## NdZnAsO (space group P4/nmm)
a photovoltaic cell's simulation (drift-diffusion, with HSE06's gap and AMSET on r2SCAN's bands) results
cell efficiency under the laser at 450 nm: 11.24 %
fill factor under the laser at 450 nm: 68 %
short-circuit current per watt under the laser at 450 nm: 157 mA/W
open-circuit voltage under the laser at 450 nm: 1.06 V